Computed values

HSE06 on r²SCAN+rVV10 geometries predicts that a free-standing ZrO2 slab (parent phase: tetragonal P42/nmc, orientation: (001), cation layers: 2) (indices defined for lattice constants 3.6, 3.6, 5.2 Å, nothing adsorbed) (remark: not checked against measurements) has a surface energy (mean of both faces) of 1.16 J/m2, an energy relative to the bulk monoclinic (P21/c) phase of 1034.3 meV per cation, an energy of the crystal that it was cut from relative to the bulk monoclinic (P21/c) phase of 95.3 meV per cation and a magnitude of the difference between its faces' vacuum levels of 0.00 eV.
r²SCAN on r²SCAN+rVV10 geometries predicts that a free-standing (001) film of 6 cation layers cut from polar orthorhombic (Pca21) HfO2 (polar axis c, at +1.5% biaxial strain, with 1 × (OH⁻ added on the positive face and H⁺ added on the negative face) per 27 Å² cell) (remark: not checked against measurements) has a surface energy (mean of both faces, relative to the equally strained crystal and free H2O at 0 K) of 1.34 J/m2, an energy relative to the bulk monoclinic (P21/c) phase without strain and free H2O at 0 K of 454.7 meV per cation and an energy of the equally strained crystal that it was cut from relative to the bulk monoclinic (P21/c) phase without strain of 77.1 meV per cation.
r²SCAN on r²SCAN+rVV10 geometries predicts that a free-standing (211) slab of antipolar orthorhombic (Pbca) Hf0.5Zr0.5O2 with 5 cation layers (indexed using lattice parameters 10.0, 5.2 and 5.1 Å, alternating planes of hafnium and zirconium, uptake of 4 H2O per 90 Å² cell on each face) (remark: the same calculation in r2SCAN+rVV10 missed its lab check) has a surface energy (mean of both faces, relative to the crystal and free H2O at 0 K) of 0.34 J/m2 and an energy change from the bare film (per H2O taken up, negative if favorable) of -1.355 eV.
r²SCAN on r²SCAN+rVV10 geometries predicts that a free-standing slab model of the anatase (I41/amd) TiO2 (001) surface containing 6 cation layers (2×2 cell, with 1 × (3 O replaced by 2 N) on each face per 57 Å² cell) (remark: not checked against measurements) has a surface energy (mean of both faces, relative to the crystal and free NH3 and H2O at 0 K) of 2.45 J/m2, an energy change from the bare film (per 3 O replaced by 2 N, taking up NH3 and giving off H2O, negative if favorable) of 4.530 eV and a magnitude of the difference between its faces' vacuum levels of 0.00 eV.
one-shot HSE06 on r²SCAN+rVV10 orbitals and geometries gives a free-standing rock-salt (Fm-3m) MgO(100) slab with 8 cation layers (2×2 slab, +1 O (as peroxide) per surface per 35 Å² cell) (remark: not checked against measurements) a surface energy (mean of both faces, relative to the crystal and free O2 at 0 K) of 1.39 J/m2, an energy relative to the bulk rock salt (Fm-3m) phase and free O2 at 0 K of 190.3 meV per cation, an energy change from the bare film (per O added as a peroxide, taking up O2, negative if favorable) of 0.900 eV and a change in ionisation energy from the bare film (from the bulk band edge, mean of both faces) of 1.01 eV.